compound, system, theory, remark, result
Si dangling bond (backed by three O) near the interface of nitrided SiO2 on Si0.75Ge0.25(110) strained to Si, "6.1 Å into the amorphous SiO2 from interface 1, total charge 0, reaction: Si• + H2 → Si-H + H", RPBE, one path at one site in one model; the same calculation in HSE06 missed its lab check, energy of the initial state relative to the neutral dangling bond alone and H2 in the gas 0.14 eV; energy of the transition state relative to the neutral dangling bond alone and H2 in the gas 0.70 eV; energy of the final state relative to the neutral dangling bond alone and H2 in the gas 0.68 eV; reaction energy from separated reactants to separated products 0.55 eV
Si(001) surface covered with SiO₂, "Si dangling bond (backed by three Si, a model of the Pb1 centre) near the interface, 0.6 Å into the Si from interface 2, total charge 0, reaction: Si• + H2 → Si-H + H", HSE06, one path at one site in one model; this method missed its lab check, energy of the initial state relative to the neutral dangling bond alone and H2 in the gas 0.16 eV; energy of the transition state relative to the neutral dangling bond alone and H2 in the gas 1.19 eV; reaction energy from separated reactants to separated products 1.05 eV
a C dangling bond (backed by three Si) near the interface of SiO2 on the polar faces of 4H-SiC (model 3), "0.8 Å into the 4H-SiC from interface 2, the C face, (000-1), of 4H-SiC against SiO2, total charge 0, reaction: C• + H2 → C-H + H", LC-ωPBE, one path at one site in one model; the same calculation in HSE06 missed its lab check, energy of the initial state relative to the neutral dangling bond alone and H2 in the gas 0.26 eV; energy of the transition state relative to the neutral dangling bond alone and H2 in the gas 0.93 eV; energy of the final state relative to the neutral dangling bond alone and H2 in the gas 0.23 eV; reaction energy from separated reactants to separated products 0.07 eV